Compound & Space group & System & Method & Remark & Result \\
\hline
PH3 on fluorinated monoclinic HfO2(-111) with 18.3 F/nm² & - & molecularly adsorbed at 0.76 per nm² & r²SCAN+rVV10 & the surface is metastable, as it has a lower form; a bond of the surface opens & adsorbate charge state from Bader charge analysis (net charge, electron gain negative) 0.16 e; vacuum level shift upon adsorption -0.48 eV \\
InGaZnO4 (indium gallium zinc oxide) & P2/m, no. 10 & Sn_Ga-O_i pair, Ga and Zn ordered in rows, charge 0, spin 1/2, about C1 symmetry, nucleus: Ga with 5 O at 1.84 to 2.06 Å, 1.84 Å from the atom with the most spin & DD-PBE0 on HSE06 geometries & this charge is never the stable one; the isotropic part lacks core polarization & A_iso(⁶⁹Ga) -65.6 MHz; axial hyperfine coupling constant b of ⁶⁹Ga (with A∥ = a + 2b) 4.90 MHz \\
amorphous SiO2 with 4.1 F/nm² & - & ligand transfer F* + SiCl2(CH3)2 → Cl* + SiFCl(CH3)2, which hands Cl to a top Si atom (originally bonded to 3 O and 1 F), surface unit cell of 1.45 nm² & RPBE//r²SCAN+rVV10 & not checked against measurements; one patch of a glass that a learned potential made & E_ads before reaction (negative = bound) 0.44 eV; energy of the separated products relative to the separated reactants 0.11 eV; energy of reaction from the isolated reactants to the adsorbed products, without desorption 0.66 eV; E_des of the gaseous product -0.55 eV \\
ligand exchange reaction [Mn(NH3)5(H2O)]²⁺ + NH3 → [Mn(NH3)6]²⁺ + H2O in water & - & - & ωB97M-V/SMD//B3LYP-D4 with 12 explicit outer waters & this method missed its lab check; the method's mean absolute error on like measurements is 1.8 log units & log₁₀ K_bind (25 °C) 2.3; standard-state reaction Gibbs free energy (25 °C) -13.2 kJ/mol \\
SiMe2(NMe2)2 adsorbed on bare Ru(0001) & - & molecularly adsorbed at 0.99 per nm² & r²SCAN+rVV10 & - & shortest N-Ru bond length between adsorbate and surface 2.31 Å; largest change in silicon-nitrogen bond length on adsorption 0.073 Å; largest change in carbon-nitrogen bond length on adsorption 0.040 Å; largest change in silicon-carbon bond length on adsorption -0.017 Å \\
the reaction NH* → H* + N* on Al/Sc-terminated Al3Sc(111) & - & - & RPBE//rev-vdW-DF2 & - & activation energy (Ea) relative to the adsorbed reactant state 1.78 eV \\
Ce-alloyed polar Pca2₁ ZrO2 with Ce on 6.25% of cation sites & - & stress-free, single Zr30Ce2O64 special quasirandom structure, collective polarization reversal through the Pbcm intermediate with oxygen crossing the cation planes & HSE06 on r²SCAN+rVV10 geometries & - & computed VBM–CBM gap (at the transition state) 4.04 eV \\
ZrSiO4 with an amorphous structure & - & reaction Zr-O + H2O → Zr-OH + H-O of one molecule with one Zr-O bond, representative scissile bond of 2.12 Å, attacked Zr center 7-fold coordinated by O, departing O 3-fold by Zr, angled 109° and 132° from that bond & rev-vdW-DF2 on r²SCAN+rVV10 geometries & not checked against measurements; a learned potential made the glass; other bonds change too; the search is unsure in glasses with a metal; includes a lasting rearrangement of the glass & energy of the molecular precursor state relative to the gas-phase molecule plus the empty glass -1.13 eV \\
Co solute at a Σ17 [001](410) symmetric tilt GB in fcc Cu & - & 1 solute atom per 0.79 nm² & PBEsol & only its sign in r2SCAN was checked against measurements & effect of solute on work of separation, per solute atom, Rice-Wang (positive = cohesion-enhancing, negative = embrittling), without solute rearrangement to other surface sites 0.26 eV \\
gas-phase reaction PdCp(allyl) + NH3 → PdCp(NH2) + propene & - & - & CCSD(T)//PBE0-D3(BJ) & not checked against measurements; the saddle lies below the separated products; the barrier from the reactants' complex may be much higher & HTS − ΣH(separated reactants) at 298 K, one step 109.5 kJ/mol \\
clean Co(0001) surface & - & reaction Ru(tmm)(CO)3 → Ru(tmm)(CO)2* + CO* (Ru(tmm)(CO)3 = tricarbonyl(trimethylenemethane)ruthenium) at a full inhibitor layer of aniline (bound by aniline → C6H6N* + ½ H2; 2.0 per nm²), lateral cell area 1.47 nm², under 10 Pa of gas & transition-state theory on rev-vdW-DF2//r²SCAN+rVV10 & not checked against measurements; from a constrained structure, not a true saddle; the inhibitors move aside, over an unknown barrier; the top may be a constrained point on the way into the layer; with estimated vibrations & log10(k/s⁻¹) from the adsorbed state at 250 °C 6.2 \\
gas-phase ion-pair formation e⁻ + SiH2(iPr) → SiH2⁻ + iPr⁺ + e⁻ & - & - & B2GP-PLYP-D3(BJ)//ωB97X-D3(BJ) & not checked against measurements & 0 K thermochemical limit for the reaction 8.77 eV \\
ZnTe & F-43m & Cd on Zn's site, neutral, 1e20 defects/cm³ & r²SCAN + T-matrix and Boltzmann transport & this method missed its lab check; a lower structure may have been missed; this charge state may not be the stable one & relative lowering of the 300 K lattice thermal conductivity 19 %; increase in thermal resistivity at 300 K 13 m K/kW \\
chlorine-passivated silicon (001) 2×1 surface having SB steps with rebonded edge atoms & - & reaction Si2H6(g) + Cl* → SiH3* + SiH3Cl(g) (exchange with a surface group; the two bonds swap partners) at a surface Si atom that is rebonded to a step, surface cell area 4.73 nm² & r²SCAN+rVV10 & not checked against measurements & E_ads before reaction (negative = bound) -0.31 eV \\
monoclinic (P21/c) ZrO2 with Nd on 12.5% of the cation sites and compensating vacancies on 3.12% of the O sites & - & stress-free, one quasi-random Zr28Nd4O62 cell & r²SCAN+rVV10 & not checked against measurements; 4f levels left out & computed VBM–CBM gap (counting any defect levels) 4.03 eV \\
gaseous Sr(OH)2 & - & name: dihydroxostrontium & ωB97M-V without VV10//ωB97X-D3(BJ) & not checked against measurements & mean electronic polarisability at zero frequency 5.93 Å³ \\
Bi on Se's site in free-standing monolayer 1T-PtSe2 & - & - & r²SCAN+rVV10 + spin-orbit coupling & such values missed their lab check & transition level ε(1+/0) measured from the VBM -0.01 eV; transition level ε(1+/0) measured down from the CBM 1.40 eV; ε(+1/0) vs. vacuum -5.76 eV; transition level ε(0/1-) measured from the VBM 0.81 eV; transition level ε(0/1-) measured down from the CBM 0.58 eV; ε(0/-1) vs. vacuum -4.94 eV \\
elementary step *MoO2 → *MoO + *O on tetragonal-phase MoSi2(110) with mixed Mo/Si termination & - & - & rev-vdW-DF2 & - & Mo–O distance in the transition state, breaking bond 3.11 Å; TS imaginary mode frequency with a frozen slab (absolute value) 190 cm-1; q_ads(TS), net Bader charge -1.81 e; ΔZPE‡ (forward) -0.02 eV \\
bare W(110) & - & reaction C5H14NSi* + NH3 → SiMe3(NMe2) + NH2* at a full inhibitor layer of (dimethylamino)trimethylsilane (bound by SiMe3(NMe2) → SiC5H14N* + ½ H2; 2.0 per nm²), 1.48 nm² cell & r²SCAN+rVV10 & - & ZPE correction to the transition-state energy, relative to the separated reactants -0.02 eV \\
V_O defect in the interface region of a-Hf0.5Zr0.5O2 on a-SiO2 & - & 3.1 Å from interface 1 in a-SiO2, coordinated by 2 Si & TASK & one site in one model; shallow levels aren't counted & stable charge state at the VBM of amorphous Hf0.5Zr0.5O2 2 e; defect charge state with the Fermi level at the conduction band edge of amorphous Hf0.5Zr0.5O2 0.00 e \\
MFM capacitor at V = 0 (film: Pca21 Hf0.5Zr0.5O2 (001), both electrodes: Mo (110)) & - & 8 cation planes thick, ordered alloy, bcc Mo strained to fit the film, abrupt single-domain model, polarization counted from cubic fluorite, with 1/2 F added for each outermost cation at its top interface, polarized away from the top interface, at the interface that the polarization points toward & r²SCAN+rVV10 & not checked against measurements & d(outermost film cations–first electrode plane) 2.56 Å; interface-plane rumpling on the electrode side 0.36 Å; net charge of the nearer electrode half by Bader partitioning, normalised to interface area 0.27 e/nm²; average Bader charge of the film's outermost O atoms -1.26 e; maximum O–cation rumpling at the film's termination (positive for O outward) 1.11 Å \\
parallel bilayer of MoSe2 with its upper layer shifted 5/12 of the cell's long diagonal from AbA AbA stacking & - & at +2% biaxial strain, sites lettered from the bottom, anions in capitals, AbA BcB is at 1/3 & r²SCAN+rVV10 & not checked against measurements & energy relative to AbA BcB stacking 9.47 meV per unit cell; spacing of the atomic planes bounding the van der Waals gap 3.284 Å; potential step (top vacuum minus bottom vacuum) -35.1 mV \\
Fe + Ru system (two neutral atoms in free space) & - & lowest-energy electronic solution found, head-on encounter, energy as ECM & scalar-relativistic r²SCAN & not checked against measurements & classical turning point at 1 eV 1.614 Å; classical turning point at 3 eV 1.541 Å; classical turning point at 10 eV 1.393 Å; classical turning point at 30 eV 1.220 Å; classical turning point at 100 eV 1.003 Å; classical turning point at 300 eV 0.799 Å \\
Mo2RuB2 & Pnnm, no. 58 & unit cell chosen so that c < a < b & r2SCAN & - & unit-cell parameter a 7.475 Å; b-axis lattice constant 9.576 Å; c-axis lattice parameter 3.078 Å \\